First-principles data

Crystal  Symmetry  Theory  Calculated band gap [eV]
tetragonal GaBN2  P-4m2, tetragonal  M05-2X  7.37